crystal	symmetry	system	functional	result
orthorhombic Al4 Cu1 Ni2 Pt1	Pmmm	Fe_Ni (site 2 of 2), 1 out of 8	PBEsol	lattice constant a 2.926 Å; b 5.808 Å; c 5.954 Å; mean dopant-site bond length (CN = 8) 2.465 Å; relative change in volume per atom -0.158 %
tetragonal Al2 Ca1 Cu2	I4/mmm	Ge_Al, 1 out of 10	r2SCAN	lattice constant a 4.075 Å; c 10.62 Å; mean dopant-site bond length (CN = 4) 2.470 Å; relative change in volume per atom -0.357 %
tetragonal Fe1 Mn1 Si2	P4/mmm	-	r2SCAN	lattice constant a 3.886 Å; c 2.737 Å
tetragonal Be1 Cu2 Se4 Sn1	I-4	Pb_Sn, 1 out of 4	r2SCAN	lattice constant a 5.612 Å; c 11.06 Å; mean dopant-site bond length (CN = 4) 2.689 Å; relative change in volume per atom 0.944 %